{"compound": "Zn3STe2", "space_group": "Imm2", "method": "PET-OMat-S (machine-learned potential)", "formation enthalpy [eV atom⁻¹]": -0.56}
{"compound": "CrCo4Ga3", "space_group": "P4/mmm", "method": "DFT-LDA", "formation enthalpy [eV atom⁻¹]": -0.23}
{"compound": "MoTlOF2", "space_group": "P4/mmm", "method": "vdW-DF-cx", "remark": "doubtful", "formation enthalpy [eV atom⁻¹]": -1.73}
{"compound": "Pb2ZnSSe2", "space_group": "Cmc2_1", "method": "r2SCAN+rVV10", "remark": "doubtful: it includes the strain energy of another functional's geometry", "formation enthalpy [eV atom⁻¹]": -0.68}